{"compound": "TaMo3Se6Te2", "space_group": "Cm", "method": "mBEEF", "DOS within ~0.4 eV of EF [states/eV per atom]": 0.378}